DFT results

Formula, Space group, Method, Remark, Energy of mixing from Cs5AuO2Se and Cs5AuS2Se in the P4/mmm structure [meV/atom]
tetragonal Cs5AuSOSe, No. 99, DFT-LDA, doubtful: the cell and its end members may not have kept one structure, -11.49